Calculated properties

At the G0W0@ωB97X-D3(BJ)//ωB97X-D3(BJ) level, gaseous ZnMe(iBu) (name: isobutyl(methyl)zinc) (remark: not checked against measurements) shows an ionisation energy of occupied level 2, counted from the highest, degenerate levels grouped of 11.0 eV, an ionisation energy of occupied level 3, counted from the highest, degenerate levels grouped of 11.6 eV, an ionisation energy of occupied level 4, counted from the highest, degenerate levels grouped of 12.3 eV, an ionisation energy of occupied level 5, counted from the highest, degenerate levels grouped of 12.8 eV, an ionisation energy of occupied level 6, counted from the highest, degenerate levels grouped of 13.4 eV and an ionisation energy of occupied level 7, counted from the highest, degenerate levels grouped of 13.7 eV.

According to G0W0@ωB97X-D3(BJ)//ωB97X-D3(BJ), gaseous InF3(NCMe) (name: (acetonitrile)trifluoroindium) (remark: not checked against measurements) has an ionisation energy of occupied level 2, counted from the highest, degenerate levels grouped of 13.2 eV, an ionisation energy of occupied level 3, counted from the highest, degenerate levels grouped of 13.9 eV, an ionisation energy of occupied level 4, counted from the highest, degenerate levels grouped of 14.8 eV, an ionisation energy of occupied level 5, counted from the highest, degenerate levels grouped of 14.8 eV, an ionisation energy of occupied level 6, counted from the highest, degenerate levels grouped of 17.4 eV and an ionisation energy of occupied level 7, counted from the highest, degenerate levels grouped of 17.8 eV.

According to G0W0@ωB97X-D3(BJ)//ωB97X-D3(BJ), gaseous SnF2Cl2 (name: dichlorodifluorotin) (remark: not checked against measurements) has an ionisation energy of occupied level 2, counted from the highest, degenerate levels grouped of 13.3 eV, an ionisation energy of occupied level 3, counted from the highest, degenerate levels grouped of 14.2 eV, an ionisation energy of occupied level 4, counted from the highest, degenerate levels grouped of 15.0 eV, an ionisation energy of occupied level 5, counted from the highest, degenerate levels grouped of 15.2 eV, an ionisation energy of occupied level 6, counted from the highest, degenerate levels grouped of 16.0 eV and an ionisation energy of occupied level 7, counted from the highest, degenerate levels grouped of 16.3 eV.

At the G0W0@ωB97X-D3(BJ)//ωB97X-D3(BJ) level, gaseous GaCl(NH2)2 (name: diamidochlorogallium) (remark: not checked against measurements) shows an ionisation energy of occupied level 2, counted from the highest, degenerate levels grouped of 10.5 eV, an ionisation energy of occupied level 3, counted from the highest, degenerate levels grouped of 11.5 eV, an ionisation energy of occupied level 4, counted from the highest, degenerate levels grouped of 11.8 eV, an ionisation energy of occupied level 5, counted from the highest, degenerate levels grouped of 12.7 eV, an ionisation energy of occupied level 6, counted from the highest, degenerate levels grouped of 13.6 eV and an ionisation energy of occupied level 7, counted from the highest, degenerate levels grouped of 16.2 eV.